DFT results

## 4H-SiC (space group #186), sulfur–boron complex (S_C–B_Si), 4H polytype, charge 0, spin 1/2, on the hexagonal site of C and the hexagonal site of Si, about Cs symmetry, nucleus: C with 4 Si at 1.89 Å, 3.57 Å from the atom with the most spin, mean of 2 alike
DD-PBE0 on HSE06 geometries results
remark: the cell is far too small for this state; sensitive to the k-mesh
A_iso(¹³C): 32.0 MHz
¹³C anisotropic hyperfine parameter b (A∥ = a + 2b): -0.19 MHz
Voronoi spin population of the atom: 0.006 electrons

## cubic diamond (C), vacancy–magnesium complex (v_C–Mg_C), charge -1, spin 3/2, about C2h symmetry, nucleus: C with 4 C at 1.50 to 1.55 Å, 1.5 Å from the atom with the most spin, mean of 4 alike
HSE06 results
remark: the ground state is unsure
A_iso(¹³C): -4.47 MHz
¹³C anisotropic hyperfine parameter b (A∥ = a + 2b): 0.61 MHz
Voronoi spin population of the atom: 0.003 electrons
s-orbital spin population in the atom's PAW sphere: -0.002 electrons
l = 1 component of the spin population in the atom's PAW sphere: -0.003 electrons

## monoclinic HfO2 (space group #14), magnesium–carbon complex (Mg_Hf–C_O), charge -1, spin 1/2, on the O site with 3 Hf at a mean 2.08 Å, about C1 symmetry, nucleus: C with 1 O at 1.39 Å, 2 Hf at 2.21 to 2.47 Å and 1 Mg at 2.34 Å, part of the defect and with the most spin
r2SCAN on HSE06 geometries results
remark: this charge is never the stable one; in a test radical the isotropic part was over 25% off the all-electron value
A_iso(¹³C): 124 MHz
¹³C anisotropic hyperfine parameter b (A∥ = a + 2b): 61.9 MHz

## bixbyite In2O3 (space group Ia-3), C on O's site, charge +3, spin 1/2, about C1 symmetry, nucleus: C with 2 O at 1.28 Å and 1 In at 2.12 Å, part of the defect, 2.12 Å from the atom with the most spin
HSE06 results
remark: this charge is never the stable one
A_iso(¹³C): 108 MHz
¹³C anisotropic hyperfine parameter b (A∥ = a + 2b): 7.39 MHz
Voronoi spin population of the atom: 0.068 electrons
s-orbital spin population in the atom's PAW sphere: 0.015 electrons
l = 1 component of the spin population in the atom's PAW sphere: 0.034 electrons

## Si2N2O (space group #36), carbon–carbon complex (C_N–C_N), charge 0, spin 1, about C1 symmetry, nucleus: C with 3 Si at 1.81 to 1.82 Å, part of the defect and with the most spin
PBEsol on HSE06 geometries results
A_iso(¹³C): 34.4 MHz
¹³C anisotropic hyperfine parameter b (A∥ = a + 2b): 30.3 MHz
Voronoi spin population of the atom: 0.784 electrons